DFT results

(101) CoCr<sub>2</sub> surface (space group I4/mmm), 9.4 Å slab | r2SCAN | work function Φ 4.63 eV
(010) BiInCuCo surface (space group Pmc2<sub>1</sub>), 5.5 Å slab | HISS (remark: doubtful) | work function Φ 4.37 eV
ScZrAl (space group I4mm), (110) surface, 11.1 Å film | MVS | work function Φ 3.64 eV
TaMo6 (space group R-3m), (0001) surface, 19.1 Å film | vdW-DF2 | work function Φ 4.43 eV
(100) Cu<sub>5</sub>Au<sub>2</sub>Pd<sub>4</sub> surface (space group C2/m), 12.8 Å slab | OFR2 | work function Φ 4.69 eV
Al<sub>3</sub>Rh<sub>2</sub>Nb, thin (110)-oriented layer, with a thickness of about 8 Å, orientation given in the ordered crystal's own axes | r2SCAN | work function Φ 4.54 eV
(001) W<sub>2</sub>Sc<sub>2</sub>C<sub>3</sub> surface (space group C2/m), 10.3 Å slab | r2SCAN | work function Φ 4.40 eV
(010) Ga<sub>3</sub>V<sub>4</sub>Ta surface (space group Immm), 10.3 Å slab | r2SCAN | work function Φ 4.96 eV
(110) GaCu<sub>2</sub>Mn surface (space group Fm-3m), 4.1 Å slab | BEEF-vdW | work function Φ 4.59 eV
Sr3Pd2Ge4, (110) film, about 8 Å thick (on the ordered crystal's own axes), with Ni for the outermost Pd | HSE06 | work function Φ 3.38 eV
NiAl4 (space group I4/mmm), (110) surface, 5.9 Å film | optB86b-vdW | work function Φ 4.58 eV
(001) Au<sub>2</sub>NiLa surface (space group Cmcm), 15.0 Å slab | r2SCAN | work function Φ 4.33 eV
(001) LaSr<sub>2</sub>F<sub>8</sub> surface (space group Immm), 12.1 Å slab | HSE06 | work function Φ 7.39 eV
TaSSe, 2D sheet | LDA (remark: doubtful) | work function Φ 5.99 eV
(010) V<sub>2</sub>NbC surface (space group Cmcm), 13.2 Å slab | vdW-DF3-opt1 | work function Φ 4.13 eV
TiNb4Mo5 (space group P4/mmm), (110) surface, 9.0 Å film | HSE06 | work function Φ 4.57 eV
(010) Ni<sub>2</sub>CaP<sub>4</sub> surface (space group Fddd), 11.5 Å slab | r2SCAN+rVV10 | work function Φ 4.01 eV
(10-10) Co<sub>3</sub>Ti<sub>2</sub>Si surface (space group P6<sub>3</sub>/mmc), 8.3 Å slab | r2SCAN | work function Φ 4.18 eV
(11-20) HfYP<sub>2</sub> surface (space group R-3m), 3.8 Å slab | HISS+SOC | work function Φ 3.24 eV
(100) Zr<sub>2</sub>Y<sub>3</sub>CaN<sub>6</sub> surface (space group C2/m), 7.1 Å slab | r2SCAN+rVV10+SOC | work function Φ 2.25 eV
MgSc2Au4In, (11-20) film, about 12 Å thick ({110} on the underlying cubic axes), with Ga for the outermost In | optPBE-vdW | work function Φ 4.13 eV
(010) CoBa<sub>2</sub>N<sub>2</sub> surface (space group C2/m), 11.2 Å slab | r2SCAN | work function Φ 2.52 eV
(100) Cu<sub>2</sub>BaP<sub>2</sub> surface (space group P4/nmm), 6.3 Å slab | vdW-DF-cx | work function Φ 3.48 eV
Ti4Nb3Pt2, (10-10) film, about 8 Å thick (on the ordered crystal's own axes), with Pd for the outermost Pt | r2SCAN | work function Φ 3.81 eV